PBEsol gives Al3V2As3 (R32) (spins alternating (10-11) planes) a N(E) within ~0.2 eV of E_F of 0.973 states/eV per atom, a maximum spin magnetic moment on a single atom of 0.000 μ_B and a relative energy vs. FM start of 67.55 meV per V atom.
PW91 predicts that KSbO₂ (R3̄m) (remark: doubtful: it includes the strain energy of another functional's geometry) has a formation enthalpy of -1.2 eV atom⁻¹.
EDIP (force field) predicts that lonsdaleite Si (+4.5% biaxial strain parallel to (0001)) has a lowest zone-center optical phonon frequency (negative if imaginary) of 170.6 cm-1.
EAM (force field) gives Fe₂PtCo (Pmmm) a modulus of rigidity (Hill average) of 40.25 GPa, an E_VRH of 111.9 GPa, a Poisson's ratio (Voigt–Reuss–Hill average) of 0.390, a polycrystalline longitudinal elastic wave velocity v_l of 4.191 km/s, an aggregate shear-wave velocity V_S of 1.779 km/s and a Θ_D (elastic) of 262.0 K.
WC predicts that zincblende SiGe (-0.75% biaxial strain parallel to (001)) has a hole effective mass m_h* harmonically averaged over directions of 0.129 m_0.
PET-OMat-S (machine-learned potential) predicts that GeSi₄C₅ (I4̄) (remark: without LO-TO splitting) has an ω_max(Γ) of 826 cm-1.
MEAM (force field) predicts that Fe (Im3̄m) (Fmmm symmetry prior to relaxation) has a modulus of rigidity (Hill average) of 86.20 GPa, an E_VRH of 221.9 GPa, a C11 of 242.3 GPa, a C12 of 139.0 GPa, a C44 of 121.5 GPa and an E − E_bcc of 0.00 meV per atom. When it is measured, the shear modulus is 82 GPa (α bcc), the Young's modulus is 207 GPa (annealed), the C11 is 242 GPa (α, single crystal, 293 K, ultrasonic), the C12 is 136 GPa (bcc, single crystal, 300 K, adiabatic) and the C44 is 116.4 GPa (bcc, single crystal, 298 K).
PBE gives SrBa₃O₂I₄ (Cm) ([010] axis strained uniaxially by -2.4%) a V/N of 36 Å³/atom.